Simulation summary

Q: What does r2SCAN+U shifted to the HSE06 gap give for Mn₁₁Ta₄O₂₁ (No. 165)?
A: The refractive index at 589 nm (across c) is 2.15 and the refractive index at 589 nm (along c) is 2.12.

Q: What does r2SCAN+U+rVV10 give for PbMnO₃ (lead manganite) (No. 13)?
A: The mean Bader basin volume (Pb) is 23.7 Å³, the mean Bader basin volume (Mn) is 6.8 Å³ and the mean Bader basin volume (O) is 13.4 Å³.

Task: estimate the r2SCAN+rVV10 result for C₈H₅LiO₄ (No. 14).
Answer: volume 9.2 Å³/atom

Q: What does r2SCAN+U+rVV10 give for VCl2F2 (P2/c)?
A: The other spins edge below the valence band top is 1.08 eV and the other spins edge above the conduction band bottom is 0.90 eV.